[r2SCAN meta-GGA] pyrite-type NiAs2 (Pa-3): mean Bader effective charge QB of Ni = 0.10 e, mean Bader effective charge QB of As = -0.05 e
[r2SCAN+rVV10] C5H7N9 (Pc): mean Bader effective charge QB of C = 1.00 e, mean Bader effective charge QB of H = 0.48 e, mean Bader effective charge QB of N = -0.93 e
[r2SCAN meta-GGA] Fe2AsS3 (Pm): mean Bader effective charge QB of Fe = 0.72 e, mean Bader effective charge QB of As = 0.12 e, mean Bader effective charge QB of S = -0.52 e
[r2SCAN meta-GGA] gamma1-Cr5Al8: mean Bader effective charge QB of Cr = -0.25 e, mean Bader effective charge QB of Al = 0.16 e
[r2SCAN meta-GGA] MgPd3As2 (C2/m): mean Bader effective charge QB of Mg = 1.64 e, mean Bader effective charge QB of Pd = -0.34 e, mean Bader effective charge QB of As = -0.31 e
[r2SCAN+U] Ra2NiF6 (I4/mmm): mean Bader effective charge QB of Ra = 1.76 e, mean Bader effective charge QB of Ni = 1.47 e, mean Bader effective charge QB of F = -0.83 e
[r2SCAN meta-GGA] Ta6Mo5Sb (Immm): mean Bader effective charge QB of Ta = 0.61 e, mean Bader effective charge QB of Mo = -0.54 e, mean Bader effective charge QB of Sb = -0.96 e
[r2SCAN+rVV10] Rb3MgCd2Br9 (P-3m1): mean Bader effective charge QB of Rb = 0.88 e, mean Bader effective charge QB of Mg = 1.72 e, mean Bader effective charge QB of Cd = 1.11 e, mean Bader effective charge QB of Br = -0.73 e